Formula  System  Functional  Remark  Acidity constant pK_a at 25 °C
aqueous equilibrium [Cu(C10H13N2O8)(H2O)]²⁻ ⇌ [Cu(C10H12N2O8)(H2O)]³⁻ + H⁺  ligand, in any protonation state: ethylenediaminetetraacetate  PBE0-D3(BJ)/SMD//B3LYP-D4 with no outer waters and a literature proton hydration energy  the same calculation in ωB97M-V/SMD missed its lab check; the method's mean absolute error on like measurements is 4.1 log units  12.2
the aqueous equilibrium [As(C4H4O6)(OH)] ⇌ [As(C4H3O6)(OH)]⁻ + H⁺  ligand, in any protonation state: L-tartrate  ωB97M-V/C-PCM//B3LYP-D4 with no outer waters and a literature proton hydration energy  the same calculation in ωB97M-V/SMD missed its lab check  1.9